LDA run on Ge13Si3 (space group R3m), Pb substituting for Ge (site 9 of 13), 1 in 39 (remark: doubtful: it includes the strain energy of another functional's geometry) finished: ΔE_sub = 0.82 eV
PET-MAD-S 1.6 (machine-learned potential) run on Pd9ZnBi2 (space group P4/mmm, #123) finished: compression modulus = 132 GPa
r²SCAN run on Ti3Zn2N (space group P4132, #213), neutral H interstitial defect, 24-atom cell finished: maximum host-atom displacement = 0.142 Å
PBEsol run on Mg3ZnSe4 (space group P-43m, #215) finished: direction-averaged optical dielectric constant = 5.324, static refractive index n(0) averaged over directions = 2.308, signed birefringence (n_ε − n_ω) = 0.000
HSE06 run on LaGa2Ge2(11-20) surface (space group P-3m1, #164), 8.8 Å film finished: work function Φ = 3.63 eV
WC run on Ba2WO3F4 (space group Cc), As substituting for O (site 3 of 3), 1 in 12 finished: net spin magnetization integrated over the cell = 1 μB, max. atomic spin moment m_s = 0.656 μB
r²SCAN run on ScRhGe (space group Pnma), (010) surface, 6.2 Å film finished: specific surface energy = 1.80 J/m2
PET-OMat-S (machine-learned potential) run on Nb5Mn (space group P4/mmm, #123), neutral Mn vacancy, 24-atom cell, Nb-rich finished: formation energy = 2.20 eV
SevenNet-l3i5 (machine-learned potential) run on ZrTiAg (space group P4/nmm, #129) finished: Voigt–Reuss–Hill shear modulus = 30.22 GPa, E_Hill = 83.33 GPa, elastic stiffness constant C11 = 130.0 GPa, elastic stiffness constant C12 = 103.5 GPa, elastic stiffness constant C13 = 100.5 GPa, elastic stiffness constant C33 = 167.1 GPa
HSE06 run on full-Heusler Co2FeAl, Co-site Ag, 12.5% Ag finished: DOS within ~0.4 eV of E_F = 0.184 states/eV per atom, net spin magnetization integrated over the cell = 22.01 μB, max. atomic spin moment m_s = 3.305 μB
r²SCAN run on Ba2Mg6Ga3 (space group P31m), Sn substituting for Ga, 1 in 9 finished: unit-cell edge length a = 8.689 Å, c = 4.675 Å, mean dopant–neighbour distance over the 5 closest atoms = 2.946 Å, relative change in volume per atom = 0.895 %
HISS run on BaPdO3 (space group P63mc), (10-10) surface, 4.9 Å film finished: calculated electronic band gap = 3.91 eV
r²SCAN run on Ti2MoRu (space group P4/mmm, #123), neutral Ti vacancy, 32-atom cell finished: DOS within ~0.4 eV of E_F = 0.760 states/eV per atom
MACE-MPA-0 (machine-learned potential) run on Zr4C3P (space group R-3m) finished: Voigt–Reuss–Hill shear modulus = 126.8 GPa, E_Hill = 314.6 GPa, elastic stiffness constant C11 = 377.5 GPa, elastic stiffness constant C12 = 112.0 GPa, elastic stiffness constant C13 = 130.2 GPa, elastic stiffness constant C33 = 320.2 GPa
PET-OMAD-S (machine-learned potential) run on Cu2Al5 (space group R-3m, #166), Al-site In (next to 12 Al), 1 in 35 finished: ΔE_sub = 0.78 eV
r2SCAN+SOC run on PdF3 (palladium trifluoride) (space group P321, #150), (10-10) surface plane, 10.9 Å film finished: DOS within ~0.2 eV of E_F = 0.475 states/eV per atom
BEEF-vdW run on Sr4PbSe5(100) surface (space group I4/m, #87), 14.7 Å film (remark: doubtful: it includes the strain energy of another functional's geometry) finished: specific surface energy = 0.51 J/m2
HSE06 run on TlInF3 (space group I4/mmm), (100) surface, 8.6 Å film finished: calculated electronic band gap = 3.45 eV
SevenNet-l3i5 (machine-learned potential) run on Sc2PdCu (space group P4/mmm), neutral Sc-on-Cu antisite, 32-atom cell, from the pure elements finished: formation energy = 1.29 eV
rev-vdW-DF2 run on Bi4As4Se8Te3S (space group Pm, #6) (remark: doubtful: the gap is so narrow that the bands may be inverted) finished: directionally averaged hole effective mass (harmonic mean) = 0.235 m_0
r²SCAN run on Pd2AuZn3 (space group P4/mmm, #123), neutral Pd-on-Au antisite defect, 24-atom cell, from the pure elements finished: formation energy = -0.76 eV
MVS run on Mg3BN3 (space group P63/m), (0001) surface, 8.9 Å film finished: E_vac − E_VBM = 5.17 eV
r²SCAN run on Zr4TiIn5 (space group P4/mmm), neutral Ti vacancy, 40-atom cell, from the pure elements finished: formation energy = 0.91 eV
HSE06 run on NbRh8(100) surface (space group I4/mmm, #139), 8.1 Å film finished: calculated electronic band gap = 0.00 eV